Calculated properties

Formula  Symmetry  Case  Method  Remark  Result  experiment
AlGaScN3  P3m1  -  DFT-PBEsol  -  electron effective mass 0.46 mₑ  -
Al2YN3  P-3m1  -  DFT (LDA)  -  electron effective mass 0.34 mₑ  -
PdCoMn2  P4/mmm  -  DFT-PBE  doubtful  net magnetic moment μ 2.26 μB/atom  -
ordered In0.375Ga0.625Se  -  two-dimensional structure, under an in-plane biaxial strain of +1%  DFT (LDA)  -  ionization potential (IP) 5.96 eV  -
GaBAl4N6  Cm  -  DFT-PBE  doubtful: it includes the strain energy of another functional's geometry  ΔHf -1.02 eV per atom  -
ordered Sc0.5Ga0.5N  P-4m2  uniaxially strained by +4.5% along [100], zero transverse strain  DFT-PBEsol  -  electron effective mass 0.28 mₑ  -
rock-salt vanadium nitride  Fm-3m  -  DFT-r2SCAN  -  average DOS within approximately ±0.2 eV of the Fermi level 0.839 states/eV per atom; ⟨vF⟩ 4.345 10⁵ m/s; polycrystalline shear modulus in the Voigt-Reuss-Hill approximation 168.9 GPa; Young's modulus (Voigt–Reuss–Hill average) 433.8 GPa; elastic tensor component C11 652.2 GPa; elastic tensor component C12 175.6 GPa  shear modulus = 159 GPa (isotropic average), Young's modulus = 357 GPa (NaCl type); VN (cubic, Fm-3m): C11 = 530 GPa (epitaxial single-crystal film on MgO(001), 1.2 um thick, SAW velocity directional variation), C12 = 121 GPa (epitaxial single-crystal film on MgO(001), 1.2 um thick, SAW velocity directional variation)
AlPtMo3Nb3  Pmm2  uniaxially strained by -3% along [100], zero transverse strain  PW91  -  average DOS within approximately ±0.2 eV of the Fermi level 1.082 states/eV per atom  -